SiGe in No. 216, lattice Ge atom given an initial recoil energy, primary knock-on atom with 4 bonds to Si, given 27.1 eV of kinetic energy roughly 3° from [110], 33° from head-on with a bonded neighbor, aimed 0.2 Å wide of the Ge atom 3.9 Å ahead, one 144-atom simulation at 0 K by r2SCAN molecular dynamics -> PE at 5.31 fs, referenced to the perfect lattice 1.36 eV, PE at 8.05 fs, referenced to the perfect lattice 3.09 eV, PE at 12.42 fs, referenced to the perfect lattice 5.74 eV, PE at 18.9 fs, referenced to the perfect lattice 5.73 eV, PE at 25.92 fs, referenced to the perfect lattice 7.36 eV, PE at 38.96 fs, referenced to the perfect lattice 12.62 eV
tungsten sulfide WS2, lattice S atom given an initial recoil energy, 2H polytype, bonded to 3 W, 150-atom cell at 0 K, at r2SCAN+rVV10's lattice, kicked about 3° off the line of one of its bonds, away from that neighbour, 98° from pointing at a bonded neighbour, 133° from the c axis, on a line that passes 0.3 Å from the S atom 4.8 Å ahead, one trajectory after a recoil of 9.95 eV by RPBE on r2SCAN geometries (remark: not checked against measurements) -> max. PE over trajectory frames (perfect lattice taken as zero) 8.73 eV
hafnium oxide HfO2, lattice O atom given an initial recoil energy, monoclinic baddeleyite lattice (a < b < c, β = 99°), single 20.6 eV recoil of an atom with 4-fold Hf coordination, simulation box of 192 atoms at 0 K, initial velocity roughly 3° from [001] and 50° from the vector to a bonded neighbor, along a line passing 0.2 Å from the O atom 2.6 Å in front by PBEsol on r2SCAN geometries (remark: not checked against measurements; may be off, as a trajectory didn't conserve energy well) -> max. PE over trajectory frames (perfect lattice taken as zero) 15.36 eV
SiO2, lattice O atom given an initial recoil energy, α-quartz type, 2-fold Si coordination, 180 atoms per supercell, 0 K, a single 18.8 eV knock-on event about 3° off the stretching direction of one of the atom's bonds, at 43° to the vector to a bonded atom and 109° to the c axis, aimed 1.1 Å wide of the Si atom 1.2 Å downrange by PBEsol on r2SCAN geometries (remark: not checked against measurements) -> max. PE over trajectory frames (perfect lattice taken as zero) 13.79 eV
Si3N4, lattice N atom given an initial recoil energy, β-Si3N4, site on a C3 axis, CN = 3 (Si), 182-atom cell, T = 0 K, E_recoil = 17.2 eV, initial velocity ≈3° off [0001], 87° from a PKA→neighbor bond, impact parameter b = 0.1 Å to N at 2.9 Å along the path, one MD run by r2SCAN molecular dynamics -> PE at 26.35 fs, referenced to the perfect lattice 12.17 eV, PE at 38.47 fs, referenced to the perfect lattice 14.29 eV, PE at 57.77 fs, referenced to the perfect lattice 14.68 eV, PE at 88.42 fs, referenced to the perfect lattice 13.18 eV, PE at 131.01 fs, referenced to the perfect lattice 13.68 eV, PE at 195.22 fs, referenced to the perfect lattice 13.13 eV
Ge in No. 227, lattice Ge atom given an initial recoil energy, E_PKA = 51.4 eV, one run, T = 0 K, 144 atoms, CN = 4 (Ge), initial velocity along [-0.04 -0.73 1], 35° off the PKA→bonded neighbor vector, impact parameter b = 0.6 Å to Ge 4.0 Å ahead by r2SCAN meta-GGA (remark: not checked against measurements) -> max. PE over trajectory frames (perfect lattice taken as zero) 36.72 eV
SiC in No. 216, lattice C atom given an initial recoil energy, E_PKA = 39.1 eV, one run, T = 0 K, 184 atoms, CN = 4 (Si), initial velocity along [0.32 -0.48 1], 26° off the PKA→bonded neighbor vector, impact parameter b = 0.8 Å to Si 1.7 Å ahead by HSE06 on r2SCAN geometries (remark: not checked against measurements) -> max. PE over trajectory frames (perfect lattice taken as zero) 29.54 eV
Si in Fd-3m, recoiling Si atom, bonded to 4 Si, 144-atom cell at 0 K, kicked along [-0.17 -0.23 1], 39° from pointing at a bonded neighbour, on a line that passes 1.5 Å from the Si atom 1.8 Å ahead, one trajectory after a recoil of 20.6 eV by r2SCAN molecular dynamics -> PE at 3.81 fs, referenced to the perfect lattice 1.45 eV, PE at 4.79 fs, referenced to the perfect lattice 2.25 eV, PE at 7.89 fs, referenced to the perfect lattice 5.16 eV, PE at 11.34 fs, referenced to the perfect lattice 6.79 eV, PE at 16.41 fs, referenced to the perfect lattice 6.27 eV, PE at 24.32 fs, referenced to the perfect lattice 7.14 eV
magnesium oxide MgO in No. 225, lattice O atom given an initial recoil energy, 24.8 eV transferred to an atom coordinated to 6 Mg, single event, 184 atoms per cell, 0 K, initial momentum along [-0.24 -0.73 1], 37° off the direction to a bonded atom, O lying 2.9 Å downrange at a lateral offset of 0.7 Å by r2SCAN molecular dynamics -> PE at 29.05 fs, referenced to the perfect lattice 15.64 eV, PE at 41.08 fs, referenced to the perfect lattice 18.56 eV, PE at 63.23 fs, referenced to the perfect lattice 18.60 eV, PE at 92.86 fs, referenced to the perfect lattice 16.73 eV, PE at 141.38 fs, referenced to the perfect lattice 15.79 eV, PE at 208.5 fs, referenced to the perfect lattice 15.16 eV
aluminum oxide Al2O3, lattice Al atom given an initial recoil energy, corundum-type, 6-fold O coordination, 190-atom cell, T = 0 K, single 88.7 eV recoil event along [1 -0.1 -0.9 0.02], 42° from the vector to a bonded neighbor, aimed to pass 0.5 Å from the Al atom 2.8 Å ahead by r2SCAN meta-GGA (remark: not checked against measurements) -> max. PE over trajectory frames (perfect lattice taken as zero) 60.99 eV
gallium arsenide GaAs in No. 216, lattice As atom given an initial recoil energy, E_PKA = 14.3 eV, one run, T = 0 K, 144 atoms, CN = 4 (Ga), initial velocity along [1 0.08 0.09], 55° off the PKA→bonded neighbor vector, impact parameter b = 1.5 Å to Ga 4.5 Å ahead by r2SCAN meta-GGA (remark: not checked against measurements) -> max. PE over trajectory frames (perfect lattice taken as zero) 12.39 eV
Si2N2O, lattice N atom given an initial recoil energy, sinoite-type, a > b > c, coordinated by 3 Si, 200-atom cell, T = 0 K, initial velocity along [0.34 0.45 -1], 51° from a bond vector toward a neighbor, aimed to miss the Si atom 1.1 Å ahead by 1.3 Å, one run at a recoil energy of 17.2 eV by r2SCAN molecular dynamics -> PE at 2.92 fs, referenced to the perfect lattice 2.08 eV, PE at 3.66 fs, referenced to the perfect lattice 3.04 eV, PE at 5.16 fs, referenced to the perfect lattice 4.78 eV, PE at 7.58 fs, referenced to the perfect lattice 6.36 eV, PE at 12.23 fs, referenced to the perfect lattice 9.77 eV, PE at 18.07 fs, referenced to the perfect lattice 12.51 eV
C in Fd-3m, recoiling C atom, bonded to 4 C, 184-atom cell at 0 K, kicked along [-1 0.19 0], 47° from pointing at a bonded neighbour, on a line that passes 0.7 Å from the C atom 3.5 Å ahead, one trajectory after a recoil of 35.7 eV by HSE06 on r2SCAN geometries (remark: not checked against measurements) -> max. PE over trajectory frames (perfect lattice taken as zero) 29.75 eV